Simulation summary

We ran rev-vdW-DF2//r2SCAN+rVV10 on a neutral Ga atom on Si's site in clean Si(001)-2×1, strained by +3.0% in its plane (2.51 nm² cell) (remark: r2SCAN+rVV10 missed its lab check; a bare dimer is flat rather than buckled in some state; a structure isn't fully relaxed; includes a rearrangement of the surface; on this stretched face a flat dimer may be lower; the reference has a trapped carrier, so it depends on that one's depth) and found that its E(layer 3, under a dimer row) − E(layer 9) is -0.64 eV and its energy of the atom in the fourth layer under a dimer row relative to the ninth layer is -1.02 eV.

When a neutral Te atom on Ge's site in Ge(001)-2x1:H (1.28 nm² supercell) is calculated with HSE06-D3(BJ)//r2SCAN+rVV10 (remark: r2SCAN+rVV10 missed its lab check; includes a rearrangement of the surface; its electronic state is in doubt), the E(layer 3, under a dimer row) − E(layer 9) is -1.08 eV.

We ran r2SCAN+rVV10 on a neutral Se atom on Ge's site in Ge(001)-2x1:Cl (1.28 nm² supercell) (remark: this method missed its lab check; includes a rearrangement of the surface) and found that its E(layer 3, under a dimer row) − E(layer 9) is -0.76 eV.